DFT results

According to optB88-vdW//rev-vdW-DF2, the reaction Sc(acac)3* → Sc(CH3C(O)CHC(CH2)O)(acac)2* + H* on Sc/Si-terminated ScSi(010) (axes c < a < b) (acac: acetylacetonate) (remark: this method puts whole depositions too far uphill) has a reaction energy with each species adsorbed separately of -0.41 eV.
According to rev-vdW-DF2//r²SCAN+rVV10, the reaction O-Mn(EtCp)* + NH3 → O-Mn(NH2)* + EtCpH (co-reactant's ligand exchange; following O-H* + Mn(EtCp)2 → O-Mn(EtCp)* + EtCpH; the grafted Mn is bonded to one O and one OH of the surface) on hydroxylated α-cristobalite SiO<sub>2</sub>(101) with 4.9 single silanols per nm² (1.63 nm² surface cell) (remark: not checked against measurements; other bonds change too) has an E(separated products) − E(separated reactants) of -0.18 eV, a reaction energy from separated reactants to adsorbed products, before desorption of -1.02 eV and an energy cost of desorbing the gaseous product from the surface of 0.84 eV.
At the r²SCAN on r²SCAN+rVV10 geometries level, the reaction Si-O + H2 → Si-H + H-O of one molecule with one Si-O bond in non-crystalline SiOₓ of composition x = 1.75 (Si<sub>40</sub>O<sub>70</sub> cell) (one Si–O–Si linkage of 146° picked for low TS energy, reacting bond 1.65 Å, with 2 O and 2 Si on the attacked Si and 2 Si on the leaving O) (remark: the same calculation in r2SCAN+rVV10 missed its lab check on reaction energies; the glass is a bond-switching model) shows a net reaction energy E<sub>rxn</sub> (reference: molecule in vacuum and empty glass matrix, negative values favorable) of 1.27 eV.
At the optB88-vdW//rev-vdW-DF2 level, the reaction PF* → F* + P* on Rh(100) (remark: not checked against measurements) shows a reaction energy with each species adsorbed separately of 0.37 eV.
According to RPBE//rev-vdW-DF2, the elementary step N(CH<sub>3</sub>)<sub>2</sub>* → CH<sub>3</sub>NCH<sub>2</sub>* + H* on the Si-terminated (110) surface of Mo<sub>3</sub>Si at a preadsorbed Si coverage of 11.8 nm⁻² (surface cell area 1.35 nm²) (remark: not checked against measurements; the surface itself rearranges) has a reaction energy with each species adsorbed separately of 0.38 eV.
At the RPBE//rev-vdW-DF2 level, ring cleavage of surface-bound cyclo[CCHCHCHCHCH] to give the open-chain species CHCHCHCHCCH* on W(110) (remark: not checked against measurements) shows a reaction energy with each species adsorbed separately of -1.30 eV.
According to r²SCAN+rVV10//rev-vdW-DF2, the reaction Ni(Me-amd)2* → Ni(CH3NC(CH3)NCH2)(Me-amd)* + H* on Al-terminated Ni2Al3(10-11) (Me-amd: N,N'-dimethylacetamidinate) (remark: this method puts whole depositions too far uphill) has a reaction energy with each species adsorbed separately of -0.62 eV.
At the HSE06-D3(BJ)//r²SCAN+rVV10 level, the reaction PH2* + H* → PH* + H2(g) (elimination from an adsorbed fragment; the group's H leaves with the other site's H, and its P atom bonds to that site) at two bonded surface atoms (Ga-PH2 and P-H) on (110) surface of GaP, otherwise clean (1.25 nm² supercell) (remark: not checked against measurements; the surface rearranged as it relaxed) shows a reaction energy ΔE with the products at infinite separation of 1.26 eV, a reaction energy to the adsorbed products, before desorption of 1.20 eV and a ΔE for desorption of the volatile product of 0.06 eV.
According to rev-vdW-DF2, the surface reaction CH<sub>2</sub>CHCH<sub>2</sub>* → CH<sub>2</sub>CCH<sub>2</sub>* + H* on nickel-terminated δ-Ni<sub>2</sub>Si(100) (axes b < a < c) precovered with 1.9 chlorine atoms/nm² (surface cell area 1.05 nm²) (remark: not checked against measurements; the layer rearranges into a higher form than its reference, and a lower one may exist) has a reaction energy with each species adsorbed separately of 1.00 eV.
According to rev-vdW-DF2, the reaction Al(N(CH3)2)F2* → AlF2* + N(CH3)2* on Al-terminated NiAl(100) (remark: this method puts whole depositions too far uphill) has a reaction energy with each species adsorbed separately of 0.28 eV.
At the RPBE//rev-vdW-DF2 level, the reaction cyclo[CH(SiCl2)CHCHCHCH]* → cyclo[CH(SiCl)CHCHCHCH]* + Cl* on Si-terminated Mo5Si3(110) (remark: not checked against measurements) shows a reaction energy with each species adsorbed separately of -0.44 eV.
According to ωB97M-V//r²SCAN+rVV10, the etch step *HfF2 + HF(g) → *HfF2-F + H (on 1 O), where F is shared with Hf (HF splitting its H-F bond; once the site has reacted with 2 HF) on adsorbate-free m-HfO<sub>2</sub>(001) (1.06 nm² surface cell) (remark: not checked against measurements; the product is barely a minimum; the surface is metastable, as it has a lower form) has a reaction energy referenced to the separated reactants of -0.25 eV.
At the PBE0-D3(BJ) on r²SCAN+rVV10 geometries level, the reaction Mg-O + NH3 → Mg-NH2 + H-O of one molecule with one Mg-O bond in a-MgSiO<sub>3</sub> (single 1.91 Å bond chosen for low E<sub>TS</sub>, 5 O around the attacked Mg, 1 Si and 2 Mg around the leaving O, whose other bonds make 88° and 170° with this one) (remark: the same calculation in r2SCAN+rVV10 missed its lab check on reaction energies; a learned potential made the glass; other bonds change too; the search is unsure in glasses with a metal; the attacked bond doesn't fully break) shows a net reaction energy E<sub>rxn</sub> (reference: molecule in vacuum and empty glass matrix, negative values favorable) of -0.31 eV.
According to optB88-vdW//rev-vdW-DF2, the surface reaction HCHO_ads → CH<sub>2</sub>_ads + O_ads on CoSi<sub>2</sub>(110), Co/Si termination (remark: not checked against measurements) has a reaction energy with each species adsorbed separately of -1.32 eV.
According to HSE06-D3(BJ)//r²SCAN+rVV10, the etch step *NH + HI(g) → I (on 1 Ga) + *NH-H (HI splitting its H-I bond) on GaN(10-10) with coadsorbed OH (one on each surface Ga) and H (one on each surface N) (0.99 nm² surface cell) (remark: not checked against measurements) has a ΔE<sub>rxn</sub> from isolated reactants to product of 0.74 eV.
According to PBE0-D3(BJ) on r²SCAN+rVV10 geometries, the reaction Na-O + NH3 → Na-NH2 + H-O of one molecule with one Na-O bond in a-Na<sub>2</sub>Si<sub>2</sub>O<sub>5</sub> (lowest located in a site search for this bond type) (remark: the same calculation in r2SCAN+rVV10 missed its lab check on reaction energies; a learned potential made the glass; the search is unsure in glasses with a metal; includes a lasting rearrangement of the glass) has a net reaction energy E<sub>rxn</sub> (reference: molecule in vacuum and empty glass matrix, negative values favorable) of 0.17 eV.
At the r²SCAN+rVV10//rev-vdW-DF2 level, the transfer of the cyclopentadienyl ring from adsorbed CpHf(N(CH<sub>3</sub>)<sub>2</sub>)2 to the Hf/N-terminated HfN(100) surface to leave adsorbed Hf(N(CH<sub>3</sub>)<sub>2</sub>)2 (remark: this method puts whole depositions too far uphill) shows a reaction energy with each species adsorbed separately of 0.06 eV.
At the rev-vdW-DF2 on r²SCAN+rVV10 geometries level, the reaction Ge-Se + HBr → Ge-Br + H-Se of one molecule with one Ge-Se bond in amorphous GeSe2 (lowest found in a search over such bonds) (remark: the same calculation in r2SCAN+rVV10 missed its lab check on reaction energies; a learned potential made the glass) shows a net reaction energy E<sub>rxn</sub> (reference: molecule in vacuum and empty glass matrix, negative values favorable) of -0.20 eV.
At the RPBE//r²SCAN+rVV10 level, the reaction InMe2* → InMe* + Me* (further dissociation; following InMe3 → InMe2* + Me*; the grafted In is bonded to two Ge of the surface) on bare Ge(100) surface with buckled (asymmetric) dimers ordered p(2×2) (1.28 nm² surface cell) (remark: not checked against measurements) shows a reaction energy of -0.63 eV and a reaction energy for forming the product at the most favourable site found of -0.83 eV.
According to RPBE//rev-vdW-DF2, the reaction AlCl2I* → AlCl2* + I* on Al/Cu-terminated θ-CuAl2(101) (remark: this method puts whole depositions too far uphill) has a reaction energy with each species adsorbed separately of -0.16 eV.
At the r²SCAN on r²SCAN+rVV10 geometries level, the reaction Sr-O + HF → Sr-F + H-O of one molecule with one Sr-O bond in a-SrTiO<sub>3</sub> (a single bond of length 2.55 Å selected for low TS energy, target Sr bound to 6 O, departing O bound to 1 Ti plus 3 Sr at 93°, 100° and 143° from the bond) (remark: the same calculation in r2SCAN+rVV10 missed its lab check on reaction energies; a learned potential made the glass; other bonds change too; the search is unsure in glasses with a metal; the molecule falls apart with no barrier; the attacked bond doesn't fully break) shows a net reaction energy E<sub>rxn</sub> (reference: molecule in vacuum and empty glass matrix, negative values favorable) of -1.55 eV.
According to rev-vdW-DF2//r²SCAN+rVV10, the reaction CH3* + H* → CH2* + H2(g) (elimination from an adsorbed fragment; the group's H leaves with the other site's H) at the two atoms of one dimer (Si-CH3 and Si-H) on 2×1-reconstructed 3C-SiC(001) surface, otherwise fully H-terminated (1.52 nm² surface cell) (remark: not checked against measurements; a structure isn't fully relaxed; its electronic state is in doubt) has a reaction energy ΔE<sub>r</sub> to the isolated products of 3.34 eV and an energy cost of desorbing the gaseous product from the surface of 0.05 eV.
At the r²SCAN+rVV10//rev-vdW-DF2 level, the elementary step Al(CH<sub>3</sub>)I<sub>2</sub>* → AlI<sub>2</sub>* + CH<sub>3</sub>* over Al/Cu-terminated η2-CuAl(001) with lattice axes ordered b < c < a (remark: this method puts whole depositions too far uphill) shows a reaction energy with each species adsorbed separately of 0.24 eV.
According to r²SCAN+rVV10//rev-vdW-DF2, Ir(acac)(CO)<sub>2</sub>(a) → Ir(acac)(CO)(a) + CO(a) at Ir(100) (acac: acetylacetonate) (remark: this method puts whole depositions too far uphill) has a reaction energy with each species adsorbed separately of -0.86 eV.